Computed values

Q: What does r2SCAN+rVV10 give for cubic Ir(110)/antiperovskite Sr<sub>3</sub>BiN(110)?
A: The shortest interatomic distance across the interface is 1.86 Å and the interfacial dipole shift is 3.82 eV.

Task: estimate the r²SCAN result for a crystalline Hf<sub>3</sub>NbN<sub>4</sub> electrode on amorphous ZrO<sub>2</sub>, interfacial oxygen 2 nm⁻² (remark: a learned potential made the glass; this method failed its lab check).
Answer: effective work function (EWF) 3.653 eV

Q: What does r2SCAN+rVV10 give for MAX-phase Ti<sub>2</sub>GaN(0001)/4H SiC(10-10) (remark: this method failed a lab check: work of separation)?
A: The ideal work of separation (W<sub>sep</sub>) is 4.66 J/m².

Q: What does HSE give for interfacial Al impurity on an silicon lattice site, TiN(111) on 4H-SiC(0001) (3.05 x 10^14 cm^-2) (remark: the Fermi level reaches a band edge; the cell has a built-in field; an idealized interface; the same calculation in r2SCAN failed its lab check on Si and Ge)?
A: The electron injection barrier at the contact is 3.11 eV and the p-type SBH is 0.02 eV.

Q: What does r²SCAN give for the YAs/β-Ga<sub>2</sub>O<sub>3</sub>(100) interface?
A: The interface energy E<sub>int</sub> is -2.76 J/m².

Task: estimate the r²SCAN result for the Bi/AlAs(110) interface.
Answer: interface energy E<sub>int</sub> 0.71 J/m²

Task: estimate the r2SCAN+rVV10 with HSE06 band edges result for orthorhombic GdAlO<sub>3</sub>(001) covered by cubic AlP(110) (remark: 4f levels left out).
Answer: valence band offset E<sub>v</sub>(film) − E<sub>v</sub>(substrate) 3.17 eV and conduction band offset E<sub>c</sub>(film) − E<sub>c</sub>(substrate) -1.40 eV

Q: What does r2SCAN with HSE06 band edges give for a crystalline Hf<sub>3</sub>WN<sub>4</sub> electrode on amorphous ZrO<sub>2</sub>, interfacial oxygen 2 nm⁻² (remark: a learned potential made the glass; doubtful)?
A: The hole injection barrier is 4.20 eV.

Task: estimate the r2SCAN+rVV10 result for P63/mmc BN(0001) on graphene (remark: an idealized interface; this method failed its lab check).
Answer: frozen-ion inverse interfacial capacitance 5.8 m²/F and EOT adder in the frozen-ion approximation 2.0 Å

Q: What does r2SCAN+rVV10 give for rhombohedral PdCoO<sub>2</sub>(0001)/hexagonal MoSe<sub>2</sub>(0001) (remark: this method failed a lab check: work of separation)?
A: The ideal work of separation (W<sub>sep</sub>) is 2.13 J/m².

Q: What does r2SCAN+rVV10 give for tetragonal TiGa<sub>3</sub>(112)/bcc Nb(100)?
A: The ideal work of separation (W<sub>sep</sub>) is 3.45 J/m², the shortest interatomic distance across the interface is 2.63 Å and the contact potential V<sub>c</sub> is 0.49 eV.

Task: estimate the r2SCAN+rVV10 result for a film of Al<sub>3</sub>Sc(111) on Ti-terminated PbTiO<sub>3</sub>(100) (tetragonal perovskite structure).
Answer: interfacial spacing d 1.51 Å

Task: estimate the r²SCAN result for the TiS/β-Ga<sub>2</sub>O<sub>3</sub>(-201) interface.
Answer: interface energy E<sub>int</sub> -1.74 J/m²

Task: estimate the r2SCAN+rVV10 with dielectric-dependent hybrid r2SCAN band edges result for cubic GaAs(111)B covered by cubic InP(111)A, lattice match 3 (remark: not checked against measurements).
Answer: valence band offset E<sub>v</sub>(film) − E<sub>v</sub>(substrate) -0.29 eV and conduction band offset E<sub>c</sub>(film) − E<sub>c</sub>(substrate) -0.10 eV
As measured, the interface of InP with GaAs has a conduction band offset of 0.43 eV (in size).

Q: What does r²SCAN give for a Cr<sub>3</sub>Mo electrode on amorphous SiO<sub>2</sub> (remark: a learned potential made the glass)?
A: The effective work function (EWF) is 3.908 eV and the electrode work function (WF) after interface cleavage is 3.966 eV.

Q: What does r2SCAN+rVV10 with HSE06 band edges give for an orthorhombic NbB(111) contact to orthorhombic Ta<sub>3</sub>N<sub>5</sub>(001) (remark: this method failed a lab check: a barrier's change between two metals on one substrate)?
A: The electron injection barrier is 0.16 eV and the hole injection barrier is 2.07 eV.

Task: estimate the r2SCAN+rVV10 with HSE06 band edges result for the 2D heterostructure MoSeS/ZrSeS (remark: this method failed a lab check: barrier for holes).
Answer: valence band offset E<sub>v</sub>(bottom layer) − E<sub>v</sub>(top layer) 0.060 eV

Q: What does r2SCAN+rVV10 give for cubic CdS(110)/orthorhombic SrN<sub>6</sub>(011)?
A: The ideal work of separation (W<sub>sep</sub>) is 0.58 J/m², the shortest interatomic distance across the interface is 2.37 Å and the interfacial dipole shift is 0.21 eV.

Task: estimate the r2SCAN+rVV10 result for tetragonal TeO<sub>2</sub>(100)/tetragonal LiOH(001).
Answer: ideal work of separation (W<sub>sep</sub>) 0.32 J/m², shortest interatomic distance across the interface 1.91 Å and interfacial dipole shift 1.31 eV

Task: estimate the r2SCAN+rVV10 result for tetragonal Ga<sub>2</sub>Te<sub>5</sub>(101)/rock-salt CdO(100).
Answer: ideal work of separation (W<sub>sep</sub>) 0.69 J/m², shortest interatomic distance across the interface 1.87 Å and interfacial dipole shift 1.05 eV

Task: estimate the r2SCAN with hybrid band edges result for the GaN–amorphous Nd<sub>0.7</sub>Ca<sub>0.3</sub>O<sub>1.35</sub> interface (remark: a learned potential made the glass; 4f levels left out).
Answer: valence band offset E<sub>v</sub>(semiconductor) − E<sub>v</sub>(insulator) 0.033 eV

Task: estimate the r²SCAN result for ScSi(010)/Si(001) interface with interstitial F (1.69 x 10^14 cm^-2) (remark: an idealized interface; this method failed its lab check).
Answer: ΔE (main interface site → interstitial site in Si interior) 2.22 eV, substitutional impurity energy in the first atomic plane of silicon, referenced to the principal interfacial site 0.14 eV, ΔE (interface interstitial minus main interface site) 0.00 eV and interstitial energy in the ScSi interior with respect to the main interface site -0.09 eV

Task: estimate the r2SCAN+rVV10 with HSE06 band edges result for cubic C(111) covered by rhombohedral GeSb<sub>2</sub>Te<sub>4</sub>(0001).
Answer: valence band offset E<sub>v</sub>(film) − E<sub>v</sub>(substrate) 1.46 eV

Task: estimate the r2SCAN+rVV10 result for P63/mmc Ti2AlC(0001) on C2/c YNbO4(010).
Answer: shortest interatomic distance across the interface 2.02 Å and interfacial dipole shift 0.66 eV

Task: estimate the r2SCAN+rVV10 result for Pnma IrGe(001) on I4/mmm Ba4Sb2O(001) (remark: this method failed a lab check: work of separation).
Answer: ideal work of separation (W<sub>sep</sub>) 1.14 J/m²

Q: What does r2SCAN+rVV10 give for monoclinic Ni<sub>3</sub>Sn<sub>4</sub>(001)/tetragonal Si<sub>3</sub>Ge(110) [diamond structure (100)] (remark: this method failed a lab check: work of separation)?
A: The ideal work of separation (W<sub>sep</sub>) is 1.75 J/m².

Task: estimate the r2SCAN+rVV10 result for P42/mnm GeO2(110) on Ibam SiSe2(010).
Answer: ideal work of separation (W<sub>sep</sub>) 0.31 J/m², shortest interatomic distance across the interface 3.23 Å and interfacial dipole shift 0.26 eV

Q: What does r2SCAN+rVV10 with HSE06 band edges give for I4/mmm Bi2O2Se(103) on Cmc21 Sr2Nb2O7(010)?
A: The valence band offset E<sub>v</sub>(film) − E<sub>v</sub>(substrate) is 2.42 eV.

Task: estimate the r2SCAN+rVV10 result for CsCl-type SmRh(110)/sillenite Bi<sub>12</sub>GeO<sub>20</sub>(110) (remark: this method failed a lab check: work of separation).
Answer: ideal work of separation (W<sub>sep</sub>) 2.12 J/m²

Task: estimate the r2SCAN+rVV10 with HSE06 band edges result for a η′-Cu<sub>6</sub>Sn<sub>5</sub>(100) contact to orthorhombic Ca<sub>2</sub>Si(001) (remark: this method failed a lab check: a barrier's change between two metals on one substrate).
Answer: electron injection barrier 0.64 eV and hole injection barrier 0.04 eV

Task: estimate the r²SCAN result for the Ni<sub>2</sub>B/InP(110) interface.
Answer: interface energy E<sub>int</sub> 1.08 J/m²

Q: What does r2SCAN with HSE06's opening give for amorphous SiO2/largely crystalline HfO2 with an oxide layer of 75% Tb and 25% Ca (remark: a learned potential made the glass; 4f levels left out)?
A: The calculated electronic band gap of the slab model is 4.911 eV.